Simulation summary

## AlN (space group P63mc), Be_Al at the (11-20) prismatic stacking fault, displacement vector 1/2[1-101], charge state -1
r²SCAN results
remark: not checked against measurements
segregation energy at the site closest to the fault plane (negative = bound): -0.157 eV

## Pt (space group Fm-3m), substitutional V on the Pt site at the (111) intrinsic stacking fault
PBEsol on r2SCAN geometries results
remark: not checked against measurements; this method finds another magnetic state
segregation energy at the site closest to the fault plane (negative = bound): -0.005 eV
segregation energy at the lowest-energy site near the fault (negative = bound): -0.030 eV

## SiC (space group P63mc), Ti_Si at a single Shockley stacking fault (1SSF) of type (4,2) on (0001), 6H polytype, Zhdanov notation read towards the Si face, charge state 0
HSE06 on r2SCAN geometries results
remark: not checked against measurements
segregation energy at the site closest to the fault plane (negative = bound): 0.077 eV
segregation energy at the lowest-energy site near the fault (negative = bound): -0.006 eV

## Ag (space group Fm-3m), W on Ag's site at the coherent twin boundary on (111)
r²SCAN results
remark: not checked against measurements
segregation energy at the site closest to the fault plane (negative = bound): 0.033 eV
segregation energy at the lowest-energy site near the fault (negative = bound): 0.012 eV

## Rh (space group Fm-3m), He in an interstitial site at the intrinsic (111) stacking fault
RPBE on r2SCAN geometries results
remark: not checked against measurements
segregation energy at the lowest-energy site in the fault (negative = bound): -0.167 eV

## GaN (space group P63mc), Sn replacing N at the I_1 fault, (0001) plane,, net charge -1 e
r²SCAN results
remark: not checked against measurements
dopant segregation energy at the site closest to the fault plane, taken from the side of the polar fault with the lower dopant energy, negative values meaning segregation is favored: -0.053 eV

## W (space group Im-3m), phosphorus on the tungsten sublattice at the γ_us configuration for (112) slip by 1/2[11-1]
r²SCAN results
remark: not checked against measurements
segregation energy at the site closest to the fault plane (negative = bound): -1.854 eV

## GaAs (space group F-43m), S_As at the (111) intrinsic stacking fault, net charge +1 e
PBEsol on rescaled r2SCAN geometries (VASP) results
remark: not checked against measurements; uncertain by about 0.005 eV from the potential step across the fault
dopant segregation energy at the site closest to the fault plane, taken from the side of the polar fault with the lower dopant energy, negative values meaning segregation is favored: -0.020 eV